{"compound": "Sc2N", "space_group": "R-3m", "method": "HSE06 hybrid DFT", "calculated band gap [eV]": 0.00}
{"compound": "PtPd2V", "space_group": "P4/mmm", "system": "-2.4% biaxial (100) strain at constant perpendicular cell length", "method": "DFT (PBEsol)", "magnetic moment [μB per atom]": 0.29}
{"compound": "CaMgO2", "space_group": "Pmmn", "method": "DFT (PBEsol)", "formation energy [eV per atom]": -2.85}
{"compound": "Ga2Si2O7", "space_group": "C2/m", "method": "PET-OMAD-S (machine-learned potential)", "elastic Debye temperature [K]": 568.7}